[HSE06 (partly with r2SCAN force constants) + T-matrix and Boltzmann transport] 4H-SiC (P6₃mc), Rh substituting for C, 4H polytype, quasi-cubic (k) C site, charge -1, Rh relaxed off the site, no free-carrier scattering, 1e20 defects/cm³, averaged over directions (remark: the same calculation in r2SCAN missed its lab check on dopants that give free carriers; the defect's scattering is probably a little low; from a small supercell, whose images affect the defect strongly): lattice thermal conductivity κL at 200 K = 224 W m-1 K-1, lattice thermal conductivity κL at 400 K = 114 W m-1 K-1, lattice thermal conductivity κL at 600 K = 81.8 W m-1 K-1